## (001) C12H8MnN4S2 surface in C2/c, terminated by S over C and H
r2SCAN+rVV10 results
shift of the outer S atoms toward the vacuum, relative to the slab midplane: -0.36 Å

## RbTmO2 (rubidium thulium oxide) in R-3m, Zr on the Tm site (ZrTm), under the most favorable growth conditions for the defect
r2SCAN with HSE06 band edges results
remark: further charges may be stable
formation energy (E_F = E_g/2): -0.77 eV

## Ga4TiO8 (gallium titanium oxide) in C2/m, N on the O site (NO), crystallographic site 4i, (x, y, z) = (0.35, 0, 0.54)
r2SCAN with HSE06 band edges results
emission linewidth at room temperature for electron capture by the 0 charge state: 0.67 eV

## (010) Ba4MgSi2N6 surface in Fddd, terminated by N over Ba4MgSi2N4, from the bulk band edges
HSE06 results
electron affinity (EA): 0.58 eV

## (211) cubic K2Sn2O3 surface, terminated by O (out of KSnO) over Sn, from the bulk band edges
r²SCAN results
E_vac − E_VBM: 3.25 eV

## ordered Hf0.5Zr0.5O2 in Pc, Si-H pair (Si_Hf–H_i), ordered alloy structure
r²SCAN results
metastable E(0/+) - E_VBM: 4.00 eV
metastable acceptor ionization energy (-/0): 1.62 eV

## alpha-Sr3(PO4)2 in R-3m, F on O's site, site 6c at 0 0 0.33
DD-RSH-CAM results
remark: further charges may be stable
E(-/+) - E_VBM: 6.62 eV
E_CBM - E(-/+): 2.96 eV

## BaYCuTe3 (barium yttrium copper telluride) in Cmcm, N on the Te site (NTe), Wyckoff 4c, x = 0, y = 0.93, z = 0.25, in the chemical potential limit that most favors the defect
r2SCAN+rVV10 with HSE06 band edges results
formation energy (E_F = E_g/2): 2.15 eV

## iridarsenite (IrAs2), neutral Ir-site vacancy (VIr), Ir-rich
r²SCAN results
E_f: 4.50 eV

## Gd3ONSe2 in C2/m, (20-1) surface, ending in O over Gd
r²SCAN results
shift of the outer O atoms toward the vacuum, relative to the slab midplane: -0.12 Å

## Bi6TeO12 in R-3, O-site vacancy (VO), 18f site at (0.04, 0.2, 0.39)
HSE06 results
remark: further charges may be stable
E(0/2+) - E_VBM: 2.07 eV
E_CBM - E(0/2+): 1.46 eV

## MoTeSe in P-3m1
r2SCAN+rVV10 results
NN Mo–Se separation: 2.55 Å
NN Mo–Te separation: 2.71 Å

## CeY3S6 (cerium yttrium sulfide) in P21/m, (001) surface, terminated by S over YS, from the bulk band edges
r²SCAN results
electron affinity (EA): 3.74 eV

## Cu2CdGeSeS3 in Cm, N on Se's site
r2SCAN with HSE06 band edges results
acceptor ionization energy (-/0): 0.06 eV
E_CBM - E(-/0): 1.35 eV

## ZrRhSn in P-62c, (0001) surface, ending in half a plane of Rh over Zr3Rh
r²SCAN results
work function φ: 3.67 eV

## monoclinic HfO2, Nb-vacancy pair (NbHf–VHf)
HSE06 results
remark: Nb_Hf–v_Hf(-4) may not be converged; Nb_Hf–v_Hf can rearrange into a lower defect
total spin moment for q = -4: 1 Bohr magnetons